Simulation summary

Li2CdGeS4 (Pmn21, orthorhombic)
functional: DD-RSH-CAM with spin-orbit coupling
calculated bandgap energy: 4.3 eV
experimental value: optical gap = 3.1 eV (diffuse-reflectance spectroscopy)

Ga4GeSb2Te (I-4, tetragonal)
functional: hybrid DFT (HSE06)
calculated bandgap energy: 0.9 eV

L10 FeNi (P4/mmm)
functional: DFT (r2SCAN)
average vacancy-set energy: 1.89 eV

Sc2RuIn (P4/mmm, tetragonal)
functional: DFT-PBEsol
net magnetization: 0.0 μB per atom